With rigid-ion Morse (force field), we obtain for MgZnO$_2$ (P3m1, no. 156) (+2% (10-10) biaxial strain, out-of-plane dimension fixed) a ΔE vs. the undeformed cell of 7.906 meV/atom and an average in-plane normal stress (+ tensile, − compressive) of 5.115 GPa. Calculations on B1 aluminum nitride (uniaxial strain ∥ [111]: +1%) with MEAM (force field) yield a ΔE vs. the undeformed cell of 1.616 meV/atom and a uniaxial stress (tension positive) of 6.025 GPa. Calculations on Cd$_2$SSe (P3m1, no. 156) (+1.5% biaxial strain parallel to (11-20)) with Stillinger-Weber (force field) yield a ΔE vs. the undeformed cell of 4.352 meV/atom and an average in-plane normal stress (+ tensile, − compressive) of 1.759 GPa. Calculations on HfZrCu$_2$Si$_4$ (P4mm, no. 99) (+1% biaxial strain parallel to (001)) with PET-OMat-S (machine-learned potential) yield a ΔE vs. the undeformed cell of 2.543 meV/atom and an average in-plane normal stress (+ tensile, − compressive) of 2.591 GPa. Calculations on Ca$_2$H$_2$ClBr (P4mm, no. 99) (-1% biaxial strain parallel to (001)) with optB88-vdW yield a ΔE vs. the undeformed cell of 0.751 meV/atom and an average in-plane normal stress (+ tensile, − compressive) of -0.654 GPa. With PBE, we obtain for TaNbAl$_{10}$ (P312, no. 149) (+1.5% biaxial strain parallel to (0001)) a ΔE vs. the undeformed cell of 3.031 meV/atom and an average in-plane normal stress (+ tensile, − compressive) of 2.215 GPa. Calculations on HfSi$_2$N$_4$ (Pm, no. 6) (uniaxial strain ∥ [010]: -3%) with PET-OMat-S (machine-learned potential) yield a ΔE vs. the undeformed cell of 11.79 meV/atom and a uniaxial stress (tension positive) of -10.59 GPa. With PBE, we obtain for zinc rhodium oxide spinel (+1% biaxial strain parallel to (001)) a ΔE vs. the undeformed cell of 1.479 meV/atom and an average in-plane normal stress (+ tensile, − compressive) of 2.264 GPa. With r2SCAN, we obtain for baddeleyite titanium dioxide (under +4.5% shear between [001] and [010]) a ΔE vs. the undeformed cell of 4.438 meV/atom and a σ$_{shear}$ of 3.189 GPa. Calculations on SnSiC$_2$ (P6$_3$mc, no. 186) (-1.6% biaxial strain parallel to (0001)) with PBEsol yield a ΔE vs. the undeformed cell of 8.955 meV/atom and an average in-plane normal stress (+ tensile, − compressive) of -7.012 GPa. Calculations on Ta$_2$TiVC$_4$ (Pmmm, no. 47) (-1.6% biaxial strain parallel to (010)) with PET-OMat-S (machine-learned potential) yield a ΔE vs. the undeformed cell of 11.86 meV/atom and an average in-plane normal stress (+ tensile, − compressive) of -11.74 GPa. With r2SCAN, we obtain for Ge$_3$As$_4$ (I-43d, no. 220) (+1.6% biaxial strain parallel to (001)) a ΔE vs. the undeformed cell of 1.752 meV/atom and an average in-plane normal stress (+ tensile, − compressive) of 0.837 GPa. Calculations on GeSi$_2$ (C2/c, no. 15) (-1.2% biaxial strain parallel to (001)) with Tersoff (force field) yield a ΔE vs. the undeformed cell of 3.906 meV/atom and an average in-plane normal stress (+ tensile, − compressive) of -2.535 GPa. With PET-OMat-S (machine-learned potential), we obtain for Hf$_3$CrC$_2$N$_2$ (P4mm, no. 99) (+1% (001) biaxial strain, out-of-plane dimension fixed) a ΔE vs. the undeformed cell of 3.983 meV/atom and an average in-plane normal stress (+ tensile, − compressive) of 5.336 GPa. With SevenNet-l3i5 (machine-learned potential), we obtain for Eu$_2$PtAu (Fm-3m, no. 225) (-1.2% biaxial strain parallel to (001)) a ΔE vs. the undeformed cell of 1.714 meV/atom and an average in-plane normal stress (+ tensile, − compressive) of -0.905 GPa. Calculations on Ru2Ge3 (P-4c2) (+1.5% biaxial strain in the (001) plane) with LDA yield a ΔE vs. the undeformed cell of 6.937 meV/atom and an average in-plane normal stress (+ tensile, − compressive) of 5.040 GPa. Calculations on MoFe2Al (I4/mmm) (+2.25% biaxial strain in the (001) plane) with EAM (force field) (remark: doubtful) yield a ΔE vs. the undeformed cell of 7.015 meV/atom and an average in-plane normal stress (+ tensile, − compressive) of 3.614 GPa. With PET-OMat-S (machine-learned potential), we obtain for Sr$_3$HfMn$_2$O$_9$ (P4mm, no. 99) (-1.5% biaxial strain parallel to (001)) a ΔE vs. the undeformed cell of 5.631 meV/atom and an average in-plane normal stress (+ tensile, − compressive) of -4.665 GPa. With CHGNet 0.3.0 (machine-learned potential), we obtain for WTiO4 (Cmmm) (+3% biaxial strain in the (010) plane, other dimensions held) (remark: doubtful: it relaxed to a cell whose proportions differ from the given one's by over 8%) a ΔE vs. the undeformed cell of 23.87 meV/atom and an average in-plane normal stress (+ tensile, − compressive) of 11.13 GPa. With MACE-MPA-0 (machine-learned potential), we obtain for CrMoN$_2$ (P-3m1, no. 164) (+1% biaxial strain parallel to (10-10)) a ΔE vs. the undeformed cell of 4.199 meV/atom and an average in-plane normal stress (+ tensile, − compressive) of 7.237 GPa. With PET-OMAD-S (machine-learned potential), we obtain for Nb$_6$PtPd (P4/mmm, no. 123) (-1% biaxial strain parallel to (110)) a ΔE vs. the undeformed cell of 2.485 meV/atom and an average in-plane normal stress (+ tensile, − compressive) of -2.344 GPa. Calculations on HgGeO3 (R32) (-1% biaxial strain in the (0001) plane) with PET-MAD-S 1.6 (machine-learned potential) yield a ΔE vs. the undeformed cell of 3.077 meV/atom and an average in-plane normal stress (+ tensile, − compressive) of -4.255 GPa. Calculations on KScCd$_2$F$_8$ (Cm, no. 8) (uniaxial strain ∥ [010]: -0.75%) with MACE-MPA-0 (machine-learned potential) yield a ΔE vs. the undeformed cell of 0.243 meV/atom and a uniaxial stress (tension positive) of -0.544 GPa. With PBE+D3(BJ), we obtain for WMoS$_2$Se$_2$ (P-6m2, no. 187) (+1.2% biaxial strain parallel to (0001)) a ΔE vs. the undeformed cell of 4.206 meV/atom and an average in-plane normal stress (+ tensile, − compressive) of 2.971 GPa. Calculations on Zr$_3$GeO$_8$ (I-42m, no. 121) (uniaxial strain ∥ [100]: +1%) with rigid-ion Morse (force field) yield a ΔE vs. the undeformed cell of -25.21 meV/atom and a uniaxial stress (tension positive) of -5.253 GPa. Calculations on Ru$_5$Rh (P-3m1, no. 164) (+1.2% biaxial strain parallel to (0001)) with PBE yield a ΔE vs. the undeformed cell of 7.037 meV/atom, an average in-plane normal stress (+ tensile, − compressive) of 6.940 GPa and a D(E) averaged from about 0.4 eV below to about 0.4 eV above E$_F$ of 0.962 states/eV per atom. Calculations on W$_2$SSe$_3$ (P3m1, no. 156) (uniaxial strain ∥ [1-100]: -0.5%) with GFN1-xTB (tight binding) yield a ΔE vs. the undeformed cell of 0.242 meV/atom and a uniaxial stress (tension positive) of -0.888 GPa. Calculations on Pb$_2$AlNbO$_6$ (P4/mmm, no. 123) (-1% biaxial strain parallel to (001)) with PBE yield a ΔE vs. the undeformed cell of 2.743 meV/atom and an average in-plane normal stress (+ tensile, − compressive) of -3.308 GPa. With GFN1-xTB (tight binding), we obtain for CoNi$_3$Si$_8$ (C2/m, no. 12) (+2% [010] uniaxial strain, lateral dimensions fixed) a ΔE vs. the undeformed cell of 2.829 meV/atom and a uniaxial stress (tension positive) of 2.808 GPa. With PET-MAD-S 1.6 (machine-learned potential), we obtain for NaNO$_3$ (sodium nitrate) (R32, no. 155) (under +2.25% shear between [1-100] and [0001]) a ΔE vs. the undeformed cell of 0.072 meV/atom and a σ$_{shear}$ of 0.119 GPa. Calculations on a sheet of WMoS4 (+1% biaxial strain in its plane) with MACE-MPA-0+D3(BJ) (machine-learned potential) yield a ΔE vs. the undeformed cell of 3.491 meV/atom and a mean in-plane stress (σ$_{xx}$ + σ$_{yy}$)/2 (negative in compression) of 1.881 N/m. Calculations on CoNiAl$_2$ (Cmmm, no. 65) (-0.5% biaxial strain parallel to (001)) with MEAM (force field) (remark: doubtful: it relaxed to a cell whose proportions differ from the given one's by over 8%) yield a ΔE vs. the undeformed cell of 0.424 meV/atom and an average in-plane normal stress (+ tensile, − compressive) of -1.172 GPa.